Compound; Space group; Case; Functional; Remark; Result
Ru2PtNiAl4; P4mm; manganese on the ruthenium site (14-fold site), 1 in 8; r2SCAN+rVV10; doubtful; "DOS near EF (about ±0.4 eV) 0.341 states/eV per atom; total spin magnetic moment of the cell 3.612 Bohr magnetons"
Sc5As2Se2; Cmce; -; r2SCAN+SOC; -; DOS near EF (about ±0.4 eV) 0.753 states/eV per atom
TaZn2Al5; C2/m; Ni substituting for Zn, 12.5% Ni; HSE06; -; DOS near EF (about ±0.4 eV) 0.308 states/eV per atom
Pt2NiCu5; Pmmm; neutral copper vacancy defect (site 4 of 4), 32-atom cell; PBEsol; -; DOS near EF (about ±0.4 eV) 0.957 states/eV per atom
FeAlSi; I4mm; -; AM05; -; "DOS near EF (about ±0.4 eV) 0.441 states/eV per atom; spin polarisation near the Fermi level -20.42 %; maximum local spin moment 0.926 Bohr magnetons"
TiCu8; I4/mmm; -; r2SCAN; -; DOS near EF (about ±0.4 eV) 0.616 states/eV per atom
La3Pt4Ge2Si2; Immm; neutral platinum vacancy defect (4-fold site), 33-atom cell; PBEsol; -; DOS near EF (about ±0.4 eV) 0.646 states/eV per atom
Pd9PtAl4; P1; close pair; r2SCAN; -; DOS near EF (about ±0.4 eV) 0.339 states/eV per atom
D019 WIr3; P63/mmc; manganese on the tungsten site, 25% Mn; vdW-DF; -; "DOS near EF (about ±0.4 eV) 0.647 states/eV per atom; spin polarisation near the Fermi level 26.75 %; total spin magnetic moment of the cell 3.233 Bohr magnetons; maximum local spin moment 3.268 Bohr magnetons"
TaS2; R-3m; bismuth on the sulfur site (site 1 of 2), 1 in 16; r2SCAN+D3(BJ); -; DOS near EF (about ±0.4 eV) 0.464 states/eV per atom
Ni7AgB4; Amm2; far pair; HSE12s; -; DOS near EF (about ±0.4 eV) 0.323 states/eV per atom
α-Ta2C; -; gallium on the tantalum site, 8.33% Ga; r2SCAN-L; -; DOS near EF (about ±0.4 eV) 0.342 states/eV per atom